Relaxed structures from a DFT study of a vacancy of S next to a vacancy of W in WS2 (P63/mmc); 2H polytype, at the measured lattice

They can include metastable forms, forms that only their symmetry keeps from distorting, and reference structures, such as a clean host or a free molecule. Many lattices were held, and may come from another functional. Learned potentials proposed many of the starting structures, and made any amorphous part.

A supercell with the defect (79 S and 39 W atoms, charge -2), relaxed in r2SCAN:
118
Lattice="6.306 -10.9223 0 3.153 0 12.323 -11.0355 -8.1917 0" pbc="T T T"
S -3.152 -18.206 1.513
S -4.729 -15.477 1.515
S -1.578 -15.478 1.517
S -6.304 -12.743 1.515
S -3.155 -12.746 1.518
S -0.002 -12.747 1.514
S 3.153 -12.744 1.508
S -7.881 -10.01 1.513
S -4.731 -10.014 1.518
S -1.579 -10.015 1.515
S 1.577 -10.013 1.511
S 4.73 -10.012 1.509
S -6.307 -7.286 1.518
S -3.154 -7.284 1.517
S 0 -7.279 1.511
S 3.155 -7.28 1.513
S -4.731 -4.555 1.515
S -1.572 -4.548 1.51
S 1.573 -4.546 1.509
S 0.002 -1.821 1.507
W -4.729 -17.297 3.083
W -1.577 -17.299 3.086
W -6.306 -14.563 3.082
W -3.153 -14.567 3.085
W 0 -14.567 3.083
W -7.882 -11.83 3.077
W -4.73 -11.833 3.086
W -1.577 -11.835 3.083
W 1.577 -11.835 3.078
W 4.731 -11.834 3.076
W -9.459 -9.103 3.081
W -6.307 -9.105 3.088
W -3.154 -9.105 3.084
W 0 -9.102 3.078
W 3.154 -9.102 3.078
W -4.73 -6.375 3.085
W -1.576 -6.37 3.079
W 1.578 -6.368 3.078
W -3.152 -3.641 3.078
W 0.001 -3.636 3.082
S 0.002 -12.745 4.648
S 3.155 -12.743 4.645
S -1.574 -10.013 4.648
S 1.577 -10.013 4.644
S 4.728 -10.015 4.647
S -3.15 -7.283 4.65
S 0.002 -7.28 4.645
S 3.152 -7.281 4.646
S -4.727 -4.552 4.649
S -1.575 -4.549 4.647
S 1.58 -4.548 4.647
S -3.154 -18.21 4.655
S -4.731 -15.476 4.651
S -1.576 -15.48 4.653
S -6.311 -12.741 4.65
S -3.153 -12.746 4.652
S -7.885 -10.016 4.655
S -4.73 -10.013 4.656
S -6.305 -7.287 4.657
S 0.001 -1.817 4.65
S -1.573 -17.416 7.729
S -3.145 -14.594 7.667
S -0.005 -14.596 7.667
S 3.18 -14.555 7.668
S -4.782 -11.837 7.679
S -1.586 -11.845 7.668
S 1.565 -11.835 7.668
S 4.712 -11.822 7.682
S -6.282 -9.141 7.749
S -3.128 -9.111 7.677
S 0.013 -9.093 7.662
S 3.136 -9.074 7.676
S 6.264 -9.084 7.666
S -4.686 -6.37 7.667
S -1.544 -6.363 7.662
S 1.614 -6.316 7.671
S 4.692 -6.316 7.671
S 0.076 -3.624 7.68
S 1.554 -0.931 7.745
W -1.573 -15.525 9.233
W 1.599 -15.468 9.229
W -3.161 -12.765 9.231
W -0.008 -12.762 9.229
W 3.142 -12.733 9.237
W -1.553 -10.012 9.234
W 1.57 -10.008 9.236
W 4.7 -9.989 9.242
W -3.113 -7.274 9.234
W 0.026 -7.27 9.226
W 6.286 -7.263 9.225
W 3.148 -7.246 9.243
W -1.542 -4.546 9.233
W 7.773 -10.068 9.255
W -4.682 -10.039 9.263
W -6.192 -7.353 9.253
W 1.607 -4.532 9.279
W 4.71 -4.533 9.276
W -0.037 -1.829 9.263
S 3.159 -3.248 10.328
S -1.57 -17.388 10.77
S -3.143 -14.591 10.789
S -0.001 -14.593 10.791
S 3.175 -14.56 10.796
S -1.58 -11.85 10.793
S -4.722 -11.839 10.817
S 1.558 -11.838 10.799
S 4.691 -11.814 10.812
S 7.791 -11.772 10.835
S -6.2 -9.055 10.837
S -3.104 -9.097 10.807
S 0.012 -9.091 10.802
S 3.131 -9.079 10.808
S 6.252 -9.059 10.81
S -1.544 -6.362 10.797
S -4.667 -6.347 10.805
S 1.575 -6.322 10.816
S 4.733 -6.319 10.814
S 0.015 -3.625 10.82
